Formula & Space group & Case & Theory & Result \\
\hline
tetragonal As$_{4}$Ga$_{2}$MgSi & I-42m & - & DD-RSH-CAM with spin-orbit coupling & calculated bandgap energy 1.64 eV \\
tetragonal GaKSe$_{2}$ & I-4m2 & (2 1 1) slab & r2SCAN+rVV10 & specific surface energy 0.47 J/m² \\
CrMoF7 & P-1 & - & HSE06+D3 & E$_{f}$ -2.74 eV/atom \\
monoclinic F$_{7}$NiZr & P2$_{1}$/c & - & r2SCAN+U+rVV10 & mean atomic volume 11.9 Å3/atom \\